DFT results

* Pt2Hf (I4/mmm, tetragonal): SevenNet-0 (machine-learned potential) shear modulus (Hill average) 25.43 GPa, Young's modulus (Hill average) 73.00 GPa, Poisson's ratio (Hill average) 0.435
* Al6PtNi3La (Amm2, orthorhombic): SevenNet-0 (machine-learned potential) shear modulus (Hill average) 35.48 GPa, Young's modulus (Hill average) 97.55 GPa, Poisson's ratio (Hill average) 0.375, longitudinal speed of sound in a polycrystal 5.248 km/s, transverse speed of sound in a polycrystal 2.350 km/s, elastic Debye temperature 314.6 K